{"compound": "Ba3MgGe2", "space_group": "Pn-3m", "method": "PBEsol", "remark": "doubtful: the cell and its end members may not have kept one structure", "ΔH_mix relative to Mg₂Ge (Fm3̄m) and Ba₂Ge (Fm3̄m) [meV/atom]": 127.1}